Computed values

At the r2SCAN level, orthorhombic Co3WN5 (C222_1) shows a crystallographic density Dx of 6.76 g cm⁻³, a formation energy with respect to competing phases of 301 meV per atom, an E_coh of 4.98 eV/atom and a density of states at the Fermi level of 0.45 per eV per atom.
According to r2SCAN+rVV10, Na3Cd4SbS8 (P-43m) has a crystallographic density Dx of 3.25 g cm⁻³, a formation energy with respect to competing phases of 293 meV per atom and an E_coh of 2.83 eV/atom.
At the r2SCAN level, orthorhombic Ta2Ru3 (Pnma) shows a shear modulus G of 111 GPa and a Young's modulus E of 292 GPa.
According to r2SCAN+U, monoclinic MnFeO2 (C2/m) has a shear modulus G of 55 GPa and a Young's modulus E of 148 GPa.
At the r2SCAN level, hexagonal MnCo2Al2B (P6_3/mmc) shows a crystallographic density Dx of 5.74 g cm⁻³, an E_coh of 4.51 eV/atom and a density of states at the Fermi level of 0.442 per eV per atom.
According to r2SCAN, orthorhombic MnCoGe2 (Cmcm) has a net magnetic moment μ of 0.00 μB/atom.
At the r2SCAN+rVV10 level, monoclinic NdPd3H4 (C2) shows a crystallographic density Dx of 9.00 g cm⁻³, a formation energy with respect to competing phases of 13 meV per atom and a density of states at the Fermi level of 0.12 per eV per atom.
According to HSE06, cubic Na2BaSiO4 (P2_13) has a computed energy band gap of 5.80 eV.